Simulation summary

We ran r2SCAN meta-GGA on HfIr4Si3Y2 (No. 115) and found that its optical dielectric constant (real part, 633 nm) is 7.0 and its imaginary relative permittivity (2nk) at 633 nm is 14. We ran r2SCAN meta-GGA on C2STi4Zn (No. 187) and found that its optical dielectric constant (real part, 633 nm) is 2.1 and its imaginary relative permittivity (2nk) at 633 nm is 15. We ran r2SCAN+rVV10 on Nb2CS2 (R-3m) and found that its optical dielectric constant (real part, 633 nm) is 9.8 and its imaginary relative permittivity (2nk) at 633 nm is 5.5. We ran r2SCAN meta-GGA on AuLaMgSi2 (No. 119) and found that its optical dielectric constant (real part, 633 nm) is 7.1 and its imaginary relative permittivity (2nk) at 633 nm is 17. We ran r2SCAN meta-GGA on B2DyRu3 (No. 191) and found that its optical dielectric constant (real part, 633 nm) is -4.3 and its imaginary relative permittivity (2nk) at 633 nm is 15. When SrRhZnSn2 (P4/nmm) is calculated with r2SCAN meta-GGA, the optical dielectric constant (real part, 633 nm) is -2.5 and the imaginary relative permittivity (2nk) at 633 nm is 20. We ran r2SCAN+rVV10 on Dy4Sb3 (No. 220) and found that its optical dielectric constant (real part, 633 nm) is 2.3 and its imaginary relative permittivity (2nk) at 633 nm is 11. We ran r2SCAN meta-GGA on ordered YCu2Sn0.5Ge1.5 (No. 115) and found that its optical dielectric constant (real part, 633 nm) is 2.5 and its imaginary relative permittivity (2nk) at 633 nm is 22. When AuMgY (No. 189) is calculated with r2SCAN meta-GGA, the optical dielectric constant (real part, 633 nm) is -8.9 and the imaginary relative permittivity (2nk) at 633 nm is 20. When GaSr (No. 62) is calculated with r2SCAN meta-GGA, the optical dielectric constant (real part, 633 nm) is -0.13 and the imaginary relative permittivity (2nk) at 633 nm is 15. When Ag2CaGa3 (No. 12) is calculated with r2SCAN meta-GGA, the optical dielectric constant (real part, 633 nm) is -11 and the imaginary relative permittivity (2nk) at 633 nm is 21. When B24LaSr3 (No. 65) is calculated with r2SCAN meta-GGA, the optical dielectric constant (real part, 633 nm) is 7.6 and the imaginary relative permittivity (2nk) at 633 nm is 0.65.